HSE06-D3(BJ)//r2SCAN+rVV10 run on (2×1)-reconstructed Si(100) carrying one F on every dimer atom, etch step (*Ge)2SiF2 + HF(g) → (*Ge)SiF3 + *GeH (HF breaking the Si-Ge back bond; once the site has reacted with 1 F2; Ge in place of three of the site's Si neighbours), A = 1.18 nm² per surface cell (remark: r2SCAN+rVV10 missed its lab check on barriers) finished: activation barrier (from the adsorbed state) = 1.35 eV, transition-state energy (relative to the separated reactants) = 1.10 eV, reverse barrier = 1.98 eV, overall barrier (largest rise from any state to a later one) = 1.35 eV